Calculations on MoW2H3 (Cmcm) with DFT (PBEsol) yield an atomic volume of 9 Å^3/atom.

Calculations on ordered Sn0.375Si0.625 (R3m) (at 4 GPa) with BLYP yield a DOS near E_F (about ±0.2 eV) of 0.029 states/eV per atom.

Calculations on ZnAlBO4 (I-4) with HSE06 hybrid DFT yield a calculated minimum vertical band gap of 6.299 eV.

Calculations on cubic antiperovskite La3AlN with v2-sregTM yield a DOS near E_F (about ±0.4 eV) of 0.552 states/eV per atom.